First-principles data

compound, symmetry, functional, frequency of the strongest Raman-active phonon [1/cm], area percentage of the strongest Raman peak, Raman efficiency (strongest line) [×10⁻⁹ per cm per sr], total Raman scattering efficiency [×10⁻⁹ per cm per sr], isotropic average of the electronic dielectric tensor
Ge3Si, P-4m2, DFT (r2SCAN), 396, 34, 9700, 29000, 14.69